cubic Ag$_{4}$ZnCa [No. 216] | DFT-LDA | density of electronic states g(E) within roughly 0.2 eV on either side of the Fermi level 0.525 states/eV per atom
monoclinic ZrCu$_{2}$Se$_{3}$ [No. 12] | PET-OMAD-S+D3(BJ) (machine-learned potential) | Debye temperature from elastic wave velocities 257.4 K
LiYS2 [I-42d] | PET-OMat-S (machine-learned potential) | lowest zone-centre optic mode frequency (negative when imaginary) 85.51 cm⁻¹
monoclinic SnPdSeS$_{2}$ [No. 12] | DD-r²SCANH | theoretical minimum direct band gap 2.339 eV
trigonal In$_{2}$Sc$_{3}$YN$_{6}$ [No. 156], +3% biaxial strain in the (10-10) plane | HSE06 hybrid DFT | theoretical energy band gap 1.4 eV
orthorhombic HfAgScS$_{4}$ [No. 74] | HSE06 hybrid DFT | theoretical energy band gap 1.6 eV
tetragonal La$_{2}$CaGeO [No. 123] | r²SCAN+rVV10 | atomic volume 23 Å^3/atom
GaAlB2P4 [Amm2] | PET-OMAD-S (machine-learned potential) | ΔH$_{f}$ -0.2 eV/atom